Computed values

Q: What does r²SCAN+rVV10 give for R-3m PtCoO2(0001) on P-3m1 Ge2Sb2Te5(0001), fit 2?
A: The shortest distance across is 2.50 Å and the interface dipole is 1.01 eV.

Q: What does HSE06 with spin–orbit coupling give for the Al0.3125Ga0.6875As0.125P0.875/AlP heterojunction grown on GaP(001)?
A: The electron barrier from the first layer into the second is -0.423 eV, the hole barrier from the first layer into the second is 0.528 eV, the calculated first layer's gap is 2.10 eV and the calculated second layer's gap is 2.20 eV.

Q: What does r²SCAN+rVV10 give for rhombohedral Ba3Nb2O8(0001) on top of rhombohedral CaCO3(0001)?
A: The work of separation is 1.28 J/m², the shortest distance across is 2.21 Å and the interface dipole is -1.20 eV.

Q: What does r²SCAN+rVV10 give for orthorhombic Ca2SnO4(101) on top of B1 CdO(100)?
A: The work of separation is 1.11 J/m², the shortest distance across is 2.21 Å and the interface dipole is -0.374 eV.

Q: What does r²SCAN+rVV10 give for P42/nmc HfO2(100) on P63mc AlN(11-20)?
A: The work of separation is 2.14 J/m², the shortest distance across is 1.79 Å and the interface dipole is -1.62 eV.

Q: What does r²SCAN+rVV10 with HSE06 band edges give for the orthorhombic Rb2Se3(010)/cubic LaN(100) heterojunction?
A: The valence offset (film less substrate) is -0.295 eV and the conduction offset (film less substrate) is 0.607 eV.

Q: What does r²SCAN+rVV10 with HSE06 band edges give for I4/mmm BaO2(001) on Cmcm Ta3N5(110)?
A: The valence offset (film less substrate) is -0.608 eV and the conduction offset (film less substrate) is 1.01 eV.

Q: What does r²SCAN+rVV10 give for P63/mmc BN(0001) on P63mc InN(10-10)?
A: The work of separation is 0.508 J/m², the shortest distance across is 1.68 Å and the interface dipole is 0.272 eV.

Q: What does r²SCAN with HSE06 band edges give for a MnPb gate on a-HfO2 (remark: a learned potential made the glass; doubtful)?
A: The hole barrier is 3.79 eV.

Q: What does r²SCAN+rVV10 give for kesterite-type Cu2ZnGeTe4(100) on top of P-AuBr(001), coincidence cell 2?
A: The work of separation is 0.169 J/m², the shortest distance across is 3.63 Å and the interface dipole is 0.136 eV.

Q: What does r²SCAN+rVV10 with HSE06 band edges give for TiSi2(001) (Fddd) on cubic CdS(110) (remark: this method failed a lab check: a barrier's change between two metals on one substrate)?
A: The electron barrier is 0.179 eV and the hole barrier is 1.93 eV.

Q: What does revTPSS give for monoclinic Mg3Co2Ga7 (space group No. 15)?
A: The formation energy is -0.27 eV per atom.